First-principles data

According to rev-vdW-DF2, the band of the antisymmetric deformation of GeH3 bonded to Ge (4 modes per cell) at the reacting site after the step Ge2H6(g) → GeH3* + GeH3* (at neighbouring atoms of two dimers in one row (bare Ge and bare Ge)) on otherwise H-covered Si(001)-2×1 (2.4 nm² cell) (remark: the product may have lower forms) has a harmonic wavenumber (intensity-weighted mean) of 844 cm-1.

According to PBEsol, the band of the bend of OH bonded to Hf and Si (the lower in wavenumber of 2 such; one mode per cell) at the reacting site before the step Hf-O-H* + HfCl4 → Hf-O-HfCl3* + HCl (earlier: HfCl4 binds at O-H and loses Cl as HCl, then H2O replaces the grafted group's Cl with OH, releasing HCl (three times)) on α-cristobalite SiO2(101) with 4.9 single silanols per nm² (1.6 nm² cell) (remark: such values missed their lab check in r2SCAN+rVV10; less sure, as it couples to atoms that were held) has a harmonic wavenumber of 546 cm-1.